First-principles data

## RbScO2 (space group P63/mmc), +2% uniaxial strain along [1-100], other dimensions held
PET-OMAD-S (machine-learned potential) results
strain energy: 3.694 meV/atom
uniaxial stress (tension positive): 4.027 GPa

## HgSc4As4Se (space group R3m), +3% uniaxial strain along [11-20]
r2SCAN results
strain energy: 1.990 meV/atom
uniaxial stress (tension positive): 0.680 GPa

## tetragonal CdZnSe₂ (space group P-4m2), -1% equibiaxial strain in (001)
LDA results
strain energy: 0.954 meV/atom
half-trace of the in-plane stress tensor (compression negative): -0.645 GPa

## hexagonal Hf₂S (dihafnium sulfide) (space group P6₃/mmc), -1.5% equibiaxial strain in (0001)
HSE06 results
strain energy: 7.156 meV/atom
half-trace of the in-plane stress tensor (compression negative): -4.048 GPa

## monoclinic Al₄Se₃S₃ (space group Cm), uniaxial strain ∥ [001]: -0.5%
r2SCAN+D3(BJ) results
strain energy: 0.179 meV/atom
uniaxial stress (tension positive): -0.547 GPa

## GaAl2P2As (space group I-4m2), +3% biaxial strain in the (001) plane
r2SCAN results
strain energy: 15.14 meV/atom
half-trace of the in-plane stress tensor (compression negative): 3.738 GPa

## rhombohedral InSbGeTe₄ (space group R3m), -1% equibiaxial strain in (0001)
r2SCAN+rVV10 results
strain energy: 1.563 meV/atom
half-trace of the in-plane stress tensor (compression negative): -0.836 GPa

## rutile tin dioxide, uniaxial strain ∥ [110]: -0.8%
LAK results
strain energy: 1.003 meV/atom
uniaxial stress (tension positive): -2.954 GPa

## tetragonal TiSi₂C₃ (space group I-4m2), uniaxial strain ∥ [001]: -0.75%
r2SCAN results
strain energy: 0.534 meV/atom
uniaxial stress (tension positive): -1.943 GPa

## hexagonal Sc₅C₃N (space group P6₃mc), shear strain of +1.5% between the [0001] and [1-100] directions
PBEsol results
strain energy: -0.024 meV/atom
shearing stress (τ): 0.293 GPa

## NiAs-type magnesium telluride, shear strain of +4.5% between the [1-100] and [11-20] directions
BEEF-vdW results
strain energy: 3.493 meV/atom
shearing stress (τ): 0.919 GPa

## orthorhombic Al₂O₃ (alumina) (space group Cmc2₁), +3% biaxial strain in (001), no Poisson relaxation
PBEsol results
strain energy: 19.30 meV/atom
half-trace of the in-plane stress tensor (compression negative): 7.980 GPa

## MgCd2ZnSO3 (space group Pm), -0.8% uniaxial strain along [010]
r2SCAN results
strain energy: 0.266 meV/atom
uniaxial stress (tension positive): -0.683 GPa

## zircon-type lutetium orthovanadate, +0.8% equibiaxial strain in (001)
SevenNet-0+D3(BJ) (machine-learned potential) results
strain energy: 1.265 meV/atom
half-trace of the in-plane stress tensor (compression negative): 1.942 GPa

## Ta2O5 (space group C2/m), +1% biaxial strain in the (100) plane
SevenNet-0 (machine-learned potential) results
remark: doubtful: it relaxed to a cell whose proportions differ from the given one's by over 8%
strain energy: 1.358 meV/atom
half-trace of the in-plane stress tensor (compression negative): 1.138 GPa

## In3Al3Sb2As4 (space group P3m1), -3% biaxial strain in the (11-20) plane
PBEsol results
strain energy: 17.66 meV/atom
half-trace of the in-plane stress tensor (compression negative): -3.456 GPa